Computed values

Crystal & Symmetry & System & Theory & Result \\
\hline
(100) Cs2IrCl4Br2 surface & I4/mmm, #139 & d_slab = 3.7 Å & r²SCAN & mean distance to the nearest neighbour 2.624 Å; distance between the film's outermost nuclei 3.308 Å; shortest distance between two atoms 2.351 Å \\
PdNiIn4 & Fmmm & Pb substituting for In, 1 in 16 & GGA-PBEsol & substitution energy 0.44 eV \\